Formula	Space group	Functional	Remark	Result
Zn2VN3	Cmc21	r2SCAN	signs depend on the cell's orientation	electronic contribution to the Pockels coefficient r$_{33}$ -3.92 pm/V; electronic contribution to the Pockels coefficient r$_{42}$ 1.39 pm/V; electronic contribution to the Pockels coefficient r$_{23}$ 1.44 pm/V; electronic contribution to the Pockels coefficient r$_{51}$ 1.56 pm/V; electronic contribution to the Pockels coefficient r$_{13}$ 1.47 pm/V
SrInBF$_6$	P1, no. 1	r2SCAN and r2SCAN+rVV10	signs depend on the cell's orientation	electronic contribution to the Pockels coefficient r$_{11}$ -1.34 pm/V; electronic contribution to the Pockels coefficient r$_{12}$ 1.07 pm/V; electronic contribution to the Pockels coefficient r$_{61}$ 1.08 pm/V; electronic contribution to the Pockels coefficient r$_{23}$ -0.29 pm/V; electronic contribution to the Pockels coefficient r$_{31}$ -0.35 pm/V; electronic contribution to the Pockels coefficient r$_{13}$ 0.26 pm/V
IrAsTe	P2$_1$3, no. 198	r2SCAN	signs depend on the cell's orientation	electronic contribution to the Pockels coefficient r$_{41}$ 0.41 pm/V
Er₃CuSiS₇	P6₃, hexagonal	r2SCAN	signs depend on the cell's orientation	electronic contribution to the Pockels coefficient r$_{33}$ -0.62 pm/V; electronic contribution to the Pockels coefficient r$_{13}$ -0.03 pm/V; electronic contribution to the Pockels coefficient r$_{51}$ -0.04 pm/V; electronic contribution to the Pockels coefficient r$_{41}$ 0.00 pm/V
SnAlAgTe$_4$	I-4, no. 82	r2SCAN and r2SCAN+rVV10	signs depend on the cell's orientation	electronic contribution to the Pockels coefficient r$_{41}$ -6.44 pm/V; electronic contribution to the Pockels coefficient r$_{63}$ -6.61 pm/V; electronic contribution to the Pockels coefficient r$_{51}$ 1.59 pm/V; electronic contribution to the Pockels coefficient r$_{13}$ 1.63 pm/V
AlSc$_3$O$_6$	Cmc2$_1$, no. 36	r2SCAN	signs depend on the cell's orientation	electronic contribution to the Pockels coefficient r$_{33}$ 0.49 pm/V; electronic contribution to the Pockels coefficient r$_{23}$ -0.10 pm/V; electronic contribution to the Pockels coefficient r$_{51}$ -0.26 pm/V; electronic contribution to the Pockels coefficient r$_{13}$ -0.26 pm/V; electronic contribution to the Pockels coefficient r$_{42}$ -0.10 pm/V
ZnBeTe2	Pmc21	r2SCAN and r2SCAN+rVV10	signs depend on the cell's orientation	electronic contribution to the Pockels coefficient r$_{33}$ -2.46 pm/V; electronic contribution to the Pockels coefficient r$_{23}$ 0.87 pm/V; electronic contribution to the Pockels coefficient r$_{51}$ 0.76 pm/V; electronic contribution to the Pockels coefficient r$_{42}$ 0.85 pm/V; electronic contribution to the Pockels coefficient r$_{13}$ 0.78 pm/V
In$_2$TeO$_6$	P321, no. 150	r2SCAN	signs depend on the cell's orientation	electronic contribution to the Pockels coefficient r$_{41}$ 0.00 pm/V; electronic contribution to the Pockels coefficient r$_{11}$ 0.07 pm/V
Mg2(PO4)Cl	Pna21	r2SCAN	signs depend on the cell's orientation	electronic contribution to the Pockels coefficient r$_{23}$ -0.14 pm/V; electronic contribution to the Pockels coefficient r$_{33}$ 0.01 pm/V; electronic contribution to the Pockels coefficient r$_{42}$ -0.14 pm/V; electronic contribution to the Pockels coefficient r$_{13}$ 0.09 pm/V; electronic contribution to the Pockels coefficient r$_{51}$ 0.09 pm/V
GaCu$_2$BSe$_4$	I-4, no. 82	r2SCAN	signs depend on the cell's orientation	electronic contribution to the Pockels coefficient r$_{51}$ 2.16 pm/V; electronic contribution to the Pockels coefficient r$_{41}$ 1.38 pm/V; electronic contribution to the Pockels coefficient r$_{13}$ 2.18 pm/V; electronic contribution to the Pockels coefficient r$_{63}$ 1.40 pm/V
wurtz-kesterite SnZnLi$_2$Se$_4$	-	r2SCAN	signs depend on the cell's orientation	electronic contribution to the Pockels coefficient r$_{11}$ 3.64 pm/V; electronic contribution to the Pockels coefficient r$_{21}$ -1.62 pm/V; electronic contribution to the Pockels coefficient r$_{62}$ -1.62 pm/V; electronic contribution to the Pockels coefficient r$_{31}$ -1.38 pm/V; electronic contribution to the Pockels coefficient r$_{53}$ -1.31 pm/V; electronic contribution to the Pockels coefficient r$_{42}$ -0.68 pm/V
CaYAl3O7	P21	r2SCAN	signs depend on the cell's orientation	electronic contribution to the Pockels coefficient r$_{63}$ -0.12 pm/V; electronic contribution to the Pockels coefficient r$_{32}$ 0.01 pm/V; electronic contribution to the Pockels coefficient r$_{52}$ -0.12 pm/V; electronic contribution to the Pockels coefficient r$_{22}$ -0.12 pm/V; electronic contribution to the Pockels coefficient r$_{41}$ -0.12 pm/V; electronic contribution to the Pockels coefficient r$_{43}$ 0.01 pm/V
Al2GeO4	Ama2	r2SCAN	signs depend on the cell's orientation	electronic contribution to the Pockels coefficient r$_{13}$ 0.24 pm/V; electronic contribution to the Pockels coefficient r$_{51}$ 0.23 pm/V; electronic contribution to the Pockels coefficient r$_{23}$ 0.24 pm/V; electronic contribution to the Pockels coefficient r$_{33}$ 0.94 pm/V; electronic contribution to the Pockels coefficient r$_{42}$ 0.21 pm/V
SbSeS$_5$	P1, no. 1	r2SCAN and r2SCAN+rVV10	signs depend on the cell's orientation	electronic contribution to the Pockels coefficient r$_{22}$ -4.54 pm/V; electronic contribution to the Pockels coefficient r$_{33}$ -1.00 pm/V; electronic contribution to the Pockels coefficient r$_{31}$ 1.88 pm/V; electronic contribution to the Pockels coefficient r$_{43}$ -1.12 pm/V; electronic contribution to the Pockels coefficient r$_{23}$ -1.93 pm/V; electronic contribution to the Pockels coefficient r$_{42}$ -1.92 pm/V
Sn$_2$Ba$_3$	P4$_3$2$_1$2, no. 96	r2SCAN	signs depend on the cell's orientation	electronic contribution to the Pockels coefficient r$_{41}$ 0.00 pm/V
monoclinic Cu$_2$SiS$_3$	-	r2SCAN	signs depend on the cell's orientation	electronic contribution to the Pockels coefficient r$_{21}$ 1.01 pm/V; electronic contribution to the Pockels coefficient r$_{62}$ 1.02 pm/V; electronic contribution to the Pockels coefficient r$_{42}$ -1.12 pm/V; electronic contribution to the Pockels coefficient r$_{11}$ -0.88 pm/V; electronic contribution to the Pockels coefficient r$_{23}$ -1.16 pm/V; electronic contribution to the Pockels coefficient r$_{31}$ 0.53 pm/V
Zn$_2$CdSe$_3$	Cc, no. 9	r2SCAN and r2SCAN+rVV10	signs depend on the cell's orientation	electronic contribution to the Pockels coefficient r$_{33}$ -2.71 pm/V; electronic contribution to the Pockels coefficient r$_{21}$ -1.98 pm/V; electronic contribution to the Pockels coefficient r$_{11}$ 2.00 pm/V; electronic contribution to the Pockels coefficient r$_{62}$ -1.99 pm/V; electronic contribution to the Pockels coefficient r$_{23}$ 1.41 pm/V; electronic contribution to the Pockels coefficient r$_{13}$ 1.39 pm/V
10H-ZnS	-	r2SCAN	signs depend on the cell's orientation	electronic contribution to the Pockels coefficient r$_{33}$ -1.56 pm/V; electronic contribution to the Pockels coefficient r$_{51}$ 0.74 pm/V; electronic contribution to the Pockels coefficient r$_{13}$ 0.74 pm/V
WZn$_2$CaN$_4$	Pmn2$_1$, no. 31	r2SCAN	signs depend on the cell's orientation	electronic contribution to the Pockels coefficient r$_{13}$ -1.60 pm/V; electronic contribution to the Pockels coefficient r$_{33}$ 1.47 pm/V; electronic contribution to the Pockels coefficient r$_{51}$ -1.55 pm/V; electronic contribution to the Pockels coefficient r$_{42}$ -0.72 pm/V; electronic contribution to the Pockels coefficient r$_{23}$ -0.73 pm/V
Pb9TiO11	P4	r2SCAN and r2SCAN+rVV10	signs depend on the cell's orientation	electronic contribution to the Pockels coefficient r$_{33}$ -0.37 pm/V; electronic contribution to the Pockels coefficient r$_{51}$ -0.19 pm/V; electronic contribution to the Pockels coefficient r$_{13}$ -0.16 pm/V; electronic contribution to the Pockels coefficient r$_{41}$ 0.00 pm/V
SnCoNb	F-43m, no. 216	r2SCAN	signs depend on the cell's orientation	electronic contribution to the Pockels coefficient r$_{41}$ -0.98 pm/V
Pr$_4$O$_8$PCl	Pmn2$_1$, no. 31	r2SCAN	signs depend on the cell's orientation	electronic contribution to the Pockels coefficient r$_{42}$ 0.02 pm/V; electronic contribution to the Pockels coefficient r$_{13}$ -0.38 pm/V; electronic contribution to the Pockels coefficient r$_{33}$ 0.26 pm/V; electronic contribution to the Pockels coefficient r$_{51}$ -0.35 pm/V; electronic contribution to the Pockels coefficient r$_{23}$ 0.02 pm/V
PtTiSi	F-43m, no. 216	r2SCAN	signs depend on the cell's orientation	electronic contribution to the Pockels coefficient r$_{41}$ -0.43 pm/V
V$_2$YLaO$_8$	I-4m2, no. 119	r2SCAN	signs depend on the cell's orientation	electronic contribution to the Pockels coefficient r$_{13}$ 0.17 pm/V; electronic contribution to the Pockels coefficient r$_{51}$ 0.14 pm/V
VCu$_3$SeS$_3$	R3m, no. 160	r2SCAN	signs depend on the cell's orientation	electronic contribution to the Pockels coefficient r$_{13}$ 0.46 pm/V; electronic contribution to the Pockels coefficient r$_{51}$ 0.46 pm/V; electronic contribution to the Pockels coefficient r$_{33}$ 0.04 pm/V; electronic contribution to the Pockels coefficient r$_{22}$ 0.25 pm/V
Ge$_2$B$_2$O$_5$	P1, no. 1	r2SCAN	signs depend on the cell's orientation	electronic contribution to the Pockels coefficient r$_{11}$ -0.27 pm/V; electronic contribution to the Pockels coefficient r$_{23}$ -0.03 pm/V; electronic contribution to the Pockels coefficient r$_{21}$ 0.43 pm/V; electronic contribution to the Pockels coefficient r$_{33}$ 0.31 pm/V; electronic contribution to the Pockels coefficient r$_{32}$ 0.04 pm/V; electronic contribution to the Pockels coefficient r$_{52}$ -0.22 pm/V
tugtupite (AlBeNa$_4$Si$_4$O$_{12}$Cl)	-	r2SCAN	signs depend on the cell's orientation	electronic contribution to the Pockels coefficient r$_{63}$ -0.30 pm/V; electronic contribution to the Pockels coefficient r$_{41}$ -0.30 pm/V; electronic contribution to the Pockels coefficient r$_{13}$ -0.04 pm/V; electronic contribution to the Pockels coefficient r$_{51}$ -0.04 pm/V
Zn$_2$OSe	I-42d, no. 122	r2SCAN	signs depend on the cell's orientation	electronic contribution to the Pockels coefficient r$_{41}$ -0.57 pm/V; electronic contribution to the Pockels coefficient r$_{63}$ -0.59 pm/V
MgCaBaAs$_2$	Cmc2$_1$, no. 36	r2SCAN and r2SCAN+rVV10	signs depend on the cell's orientation	electronic contribution to the Pockels coefficient r$_{33}$ 2.05 pm/V; electronic contribution to the Pockels coefficient r$_{23}$ -0.16 pm/V; electronic contribution to the Pockels coefficient r$_{42}$ -0.17 pm/V; electronic contribution to the Pockels coefficient r$_{13}$ 0.49 pm/V; electronic contribution to the Pockels coefficient r$_{51}$ 0.49 pm/V
AlCaAsO	P6$_3$mc, no. 186	r2SCAN	signs depend on the cell's orientation	electronic contribution to the Pockels coefficient r$_{13}$ 0.30 pm/V; electronic contribution to the Pockels coefficient r$_{51}$ 0.42 pm/V; electronic contribution to the Pockels coefficient r$_{33}$ 0.46 pm/V
Hg$_2$AgBS$_4$	Pmn2$_1$, no. 31	r2SCAN	signs depend on the cell's orientation	electronic contribution to the Pockels coefficient r$_{23}$ -1.50 pm/V; electronic contribution to the Pockels coefficient r$_{51}$ -1.23 pm/V; electronic contribution to the Pockels coefficient r$_{33}$ 3.41 pm/V; electronic contribution to the Pockels coefficient r$_{42}$ -1.36 pm/V; electronic contribution to the Pockels coefficient r$_{13}$ -1.37 pm/V
RbGeIO6	P312	r2SCAN	signs depend on the cell's orientation	electronic contribution to the Pockels coefficient r$_{22}$ 0.47 pm/V; electronic contribution to the Pockels coefficient r$_{41}$ 0.00 pm/V